{"compound": "gaseous PCl", "system": "name: phosphorus monochloride", "method": "CCSD(T)//ωB97X-D3(BJ)", "remark": "not checked against measurements", "ionisation energy (vertical) [eV]": 9.30, "adiabatic IP [eV]": 9.18, "EA_v [eV]": 0.97, "AEA [eV]": 1.14, "anion VDE [eV]": 1.25}
{"compound": "gaseous SO2F", "system": "name: fluorodioxosulfur", "method": "ωB97M-V//ωB97X-D3(BJ)", "remark": "not checked against measurements", "ionisation energy (vertical) [eV]": 11.90, "adiabatic IP [eV]": 10.63, "EA_v [eV]": 3.05, "anion VDE [eV]": 4.46}
{"compound": "gaseous TeCl(NCO)", "system": "name: chloro(isocyanato)tellurium", "method": "B2GP-PLYP-D3(BJ)//ωB97X-D3(BJ)", "remark": "not checked against measurements", "ionisation energy (vertical) [eV]": 8.70, "adiabatic IP [eV]": 8.61, "EA_v [eV]": 0.86, "AEA [eV]": 2.69, "anion VDE [eV]": 3.81}
{"compound": "gaseous InCl2(AsH3)", "system": "name: (arsine)dichloroindium", "method": "PBE0-D3(BJ)//ωB97X-D3(BJ)", "remark": "not checked against measurements", "ionisation energy (vertical) [eV]": 8.10, "adiabatic IP [eV]": 7.02, "EA_v [eV]": 2.13, "AEA [eV]": 3.02, "anion VDE [eV]": 3.61}
{"compound": "gaseous Sb(OEt)", "system": "name: ethoxoantimony", "method": "CCSD(T)//ωB97X-D3(BJ)", "remark": "not checked against measurements", "ionisation energy (vertical) [eV]": 7.72, "adiabatic IP [eV]": 7.57, "EA_v [eV]": 1.02, "AEA [eV]": 1.16, "anion VDE [eV]": 1.19}
{"compound": "gaseous IrMeF2", "system": "name: difluoro(methyl)iridium", "method": "PBE0-D3(BJ)//ωB97X-D3(BJ)", "remark": "not checked against measurements", "ionisation energy (vertical) [eV]": 9.80, "adiabatic IP [eV]": 9.71, "EA_v [eV]": 1.80, "AEA [eV]": 2.10, "anion VDE [eV]": 2.38}
{"compound": "gaseous CFClBr", "system": "name: bromochlorofluoromethyl radical", "method": "CCSD(T)//ωB97X-D3(BJ)", "remark": "not checked against measurements", "ionisation energy (vertical) [eV]": 8.97, "EA_v [eV]": 0.80, "AEA [eV]": 2.24, "anion VDE [eV]": 3.42}
{"compound": "gaseous SeH(SH)", "system": "name: hydrido(sulfanyl)selenium", "method": "ωB97M-V//ωB97X-D3(BJ)", "remark": "not checked against measurements", "ionisation energy (vertical) [eV]": 9.53, "adiabatic IP [eV]": 8.77, "AEA [eV]": 0.89, "anion VDE [eV]": 2.23}
{"compound": "gaseous HfMeF", "system": "name: fluoro(methyl)hafnium", "method": "PBE0-D3(BJ)//ωB97X-D3(BJ)", "remark": "not checked against measurements; the spin-orbit correction may lower a closed shell slightly too much", "ionisation energy (vertical) [eV]": 6.99, "adiabatic IP [eV]": 6.75, "EA_v [eV]": 0.62, "AEA [eV]": 0.66}
{"compound": "gaseous ScCl2(SMe)", "system": "name: dichloro(methanethiolato)scandium", "method": "CCSD(T)//ωB97X-D3(BJ)", "remark": "not checked against measurements", "ionisation energy (vertical) [eV]": 9.60, "adiabatic IP [eV]": 8.99, "EA_v [eV]": 1.27, "AEA [eV]": 1.49, "anion VDE [eV]": 1.74}
{"compound": "gaseous VO2F", "system": "name: fluorodioxovanadium", "method": "ωB97M-V//ωB97X-D3(BJ)", "remark": "not checked against measurements; the double hybrid and the other functionals disagree", "ionisation energy (vertical) [eV]": 11.89, "adiabatic IP [eV]": 11.40}
{"compound": "gaseous AlOF", "system": "name: fluorooxoaluminium", "method": "ωB97M-V//ωB97X-D3(BJ)", "remark": "not checked against measurements", "ionisation energy (vertical) [eV]": 10.45, "adiabatic IP [eV]": 10.20, "EA_v [eV]": 1.08, "AEA [eV]": 1.53, "anion VDE [eV]": 2.24}
{"compound": "gaseous SiMe3(NEtMe)", "system": "name: (ethylmethylamino)trimethylsilane", "method": "r2SCAN-D4//ωB97X-D3(BJ)", "remark": "not checked against measurements", "ionisation energy (vertical) [eV]": 7.56, "adiabatic IP [eV]": 7.16}
{"compound": "gaseous Co(CO)(NO)(NCMe)", "system": "name: (acetonitrile)(carbonyl)(nitrosyl)cobalt", "method": "ωB97M-V//ωB97X-D3(BJ)", "remark": "not checked against measurements; spin-contaminated", "ionisation energy (vertical) [eV]": 6.51, "adiabatic IP [eV]": 6.21}
{"compound": "gaseous Cp", "system": "name: cyclopentadienyl radical", "method": "B2GP-PLYP-D3(BJ)//ωB97X-D3(BJ)", "remark": "not checked against measurements", "ionisation energy (vertical) [eV]": 8.31, "EA_v [eV]": 1.66, "anion VDE [eV]": 2.02}
{"compound": "gaseous MoHF5", "system": "name: pentafluorohydridomolybdenum", "method": "CCSD(T)//ωB97X-D3(BJ)", "remark": "not checked against measurements", "ionisation energy (vertical) [eV]": 12.91, "ionization energy (adiabatic, cation rearranged) [eV]": 7.97, "EA_v [eV]": 3.01, "AEA [eV]": 3.78}